Simulation summary

Al₂ZrSc₉ [P4/mmm] was studied in r²SCAN, where its bulk modulus equals 64 GPa.
Within r²SCAN, Zn₃Pt₂Sr [P6/mmm] is found to have a bulk modulus of 106 GPa.
K2EuWO4(PO4) [Ibca] was studied in r²SCAN, where its bulk modulus equals 53 GPa.
Within r²SCAN, Ga₁₂NiY₄ [Im-3m] is found to have a bulk modulus of 85 GPa.
FeCuBaF₇ [Cc] was studied in r2SCAN+U, where its bulk modulus equals 66 GPa.
Within r²SCAN, Y₄CS [P2/m] is found to have a bulk modulus of 61 GPa.
SnZn₂Ir₄Hf [P4/mmm] was studied in r²SCAN, where its bulk modulus equals 225 GPa.
Zr₃SiO₈ [I-42m] was studied in r²SCAN, where its bulk modulus equals 228 GPa.
Within r²SCAN, Ga₂Cu₂LaCa [P-3m1] is found to have a bulk modulus of 60 GPa.
Within r²SCAN, Zn₅Cu [P-62m] is found to have a bulk modulus of 109 GPa.
RuSc₃C₄ [Immm] was studied in r²SCAN, where its bulk modulus equals 193 GPa.
Within r2SCAN+rVV10, Ta₂CuS₄ [P3m1] is found to have a bulk modulus of 73 GPa.